Calculated properties

DD-r²SCAN run on 4H-SiC, Mg incorporated on the Si sublattice adjacent to a vacancy on the Si sublattice (MgSi–VSi), Si(k) and Si(k) sites, total magnetization 0 μ_B (q = 0) and 1 μ_B (q = -1), metastable structure at q = -1 (remark: the same atoms are lower as another defect; the spin is unsure; may be a broken-symmetry spin state; from an extrapolated curve; such barriers missed their lab check, and real ones can be far lower) finished: classical hole trapping barrier from configuration-coordinate potential energy curves, defect charge -1 before capture = 1.19 eV
DD-r²SCAN run on CaF2 (calcium fluoride) (space group Fm-3m), vacancy on the F sublattice (VF), N↑ − N↓ equivalent to 1 μB at q = 0 and 0 μB at q = -1 (remark: such barriers missed their lab check, and real ones can be far lower) finished: classical thermal barrier for electron capture from the 1D configuration-coordinate model, starting charge state 0 = 0.04 eV, Marcus barrier for electron capture in charge state 0 = 0.03 eV
HSE06 run on A-type La2O3, Ge incorporated on the La sublattice (GeLa), net spin moment: 1 μB for charge 0, 0 μB for charge -1, metastable defect configuration for charge 0 (remark: one charge is never the lowest (negative U); such barriers missed their lab check, and real ones can be far lower) finished: classical thermal barrier for electron capture from the 1D configuration-coordinate model, starting charge state 0 = 0.48 eV, Marcus barrier for electron capture in charge state 0 = 0.48 eV
r2SCAN run on monoclinic HfO2 (space group P21/c), Sr incorporated on the Hf sublattice adjacent to a vacancy on the O sublattice (SrHf–VO), O site with 3 Hf ligands, mean bond length 2.08 Å, net spin moment 1 μB when the charge is -1 and 0 μB when it is -2 (remark: such barriers missed their lab check, and real ones can be far lower) finished: classical thermal barrier for electron capture from the 1D configuration-coordinate model, starting charge state -1 = 0.07 eV, Marcus barrier for electron capture in charge state -1 = 0.07 eV